ScTaZr₆ [P-6m2]
functional: BEEF-vdW
N(E) within ~0.2 eV of EF: 1.038 states/eV per atom